Formula  System  Theory  Remark  Thermodynamically stable charge state for E_F at the In₀.₅Ga₀.₅As valence band maximum [e]  q(E_F = E_CBM), In₀.₅Ga₀.₅As [e]
interstitial O near the interface of Al2O3 on cation-terminated In0.5Ga0.5As(001)  0.8 Å into the In0.5Ga0.5As from interface 2, the lower cation-terminated (001) face of In0.5Ga0.5As against Al2O3, bonded to 1 As + 1 In at charge 0, bonded to 1 Ga + 2 In at charge -2  TASK  one site in one model; shallow levels aren't counted  0.00  -2